DFT results

Formula; Space group; Case; Method; Remark; Result; measured
Y3Si6N11; P4bm; +1% uniaxial strain along [001]; GGA-PBE; -; "lattice parameter a 9.946 Å; lattice parameter c 4.937 Å; calculated density 4.007 g/cc; nearest-neighbor distance averaged over all atoms 1.824 Å; shortest N–X distance (X in the first shell) 1.687 Å; maximum first-shell bond length around nitrogen 1.774 Å"; -
YNbO₄ (yttrium niobate); I4̄m2, tetragonal; -; revTPSS; -; hole eff. mass (directional harmonic avg.) 2.882 mₑ; -
IrCoSi2; P21; -; r²SCAN; -; E_f -0.51 eV per atom; -
CoSi (cobalt monosilicide); P6₃/mmc, hexagonal; starting from the wurtzite structure; r²SCAN; -; E_f 0.23 eV per atom; CoSi (P213): formation enthalpy -100.3 kJ/mol, or -0.5198 eV/atom
ordered BaPd₂P₀.₅Sb₁.₅; P4mm, tetragonal; at the lattice parameters of Ba₂Pd₄PAs₃; GGA-PBE; -; calculated energy band gap 0.00 eV; -
Li4NCl; R-3m; -; LDA; -; average electronic part of the relative permittivity 4.079; -
B2 CoAl; Pm-3m; -; r²SCAN; -; "density of states within about 0.2 eV of the Fermi energy 0.344 states/eV per atom; Fermi velocity averaged over the Fermi surface 2.960 10⁵ m/s; Hill shear modulus 133.6 GPa; E_VRH 327.4 GPa; stiffness matrix element C11 330.9 GPa; stiffness matrix element C12 132.7 GPa"; Young's modulus 300 GPa
Pb₃HfZr₂O₉ (lead hafnium zirconium oxide); P3m1, trigonal; +3% isotropic strain within the (0001) plane; LDA; doubtful; hole eff. mass (directional harmonic avg.) 1.781 mₑ; -